Computed values

gaseous In(MeCp)Me, name: methyl(methylcyclopentadienyl)indium by binary-encounter-Bethe (BEB) theory on G0W0 levels//ωB97X-D3(BJ) (remark: not checked against measurements) => total electron-impact ionization cross section Q_ion(8 eV) 0.252 Å², total electron-impact ionization cross section Q_ion(10 eV) 1.34 Å², total electron-impact ionization cross section Q_ion(12 eV) 2.68 Å², total electron-impact ionization cross section Q_ion(15 eV) 5.33 Å², total electron-impact ionization cross section Q_ion(20 eV) 10.4 Å², total electron-impact ionization cross section Q_ion(30 eV) 17.4 Å²
C occupying an interstitial site under the Al-terminated (110) surface of gamma-TiAl, indices of the four-atom cell, 1.5 C atoms/nm², most stable site up to 2.15 Å deep by rev-vdW-DF2 => z(C) − z(top atoms of clean surface) -2.66 Å, nearest C–Al separation 2.05 Å, nearest C–Ti separation 2.07 Å, Bader charge on C -2.46 e
outward O diffusion at stepped Ir(211), O coverage 15.1 atoms/nm² (11 per cell), most weakly bound atom moving from its most stable subsurface site (depth ≤ 2.15 Å) to its most stable surface site, the rest staying adsorbed by rev-vdW-DF2 + harmonic transition-state theory (remark: not checked against measurements) => rate constant at 200 °C expressed as log₁₀(k/s⁻¹) -11.7, rate constant at 300 °C expressed as log₁₀(k/s⁻¹) -7.4, rate constant at 400 °C expressed as log₁₀(k/s⁻¹) -4.3
amorphous Ga-Zn oxide (Ga:Zn = 1:5), H atom (neighbours Zn at 1.61 Å (which has 3 O), Zn at 1.76 Å (4 O); nearest O at 2.60 and 2.71 Å) at interstitial H (charge -1; as H on metal; nearest metals Zn at 1.6 Å, Zn at 1.8 Å, Zn at 3.1 Å, Zn at 3.2 Å and Ga at 3.3 Å) by LAK on r2SCAN geometries (remark: such values missed their lab check, which had only other elements; a learned potential made the glass; usually not the lowest form at this charge) => C_Q (e²qQ/h) of ²H 0.092 MHz, asymmetry parameter η of the electric field gradient tensor 0.02